First-principles data

second intermediate in the aqueous cleavage of the Si-O bond of Si(OH)3-OGe(OH)3 (a cluster model of SiGe's oxide) by HF2⁻ with NH4⁺, 3 further explicit waters, etchant at 1 mol/L, its parts already together, associative path; at this point: adduct; ωB97M-V/SMD//B3LYP-D4; Wiberg bond index of the Si–O bond to the leaving group 0.39; IAO atomic charge at the Si centre 1.93 e; IAO partial charge of the leaving oxygen atom -0.83 e; Si-F Wiberg bond order (new bond) 0.52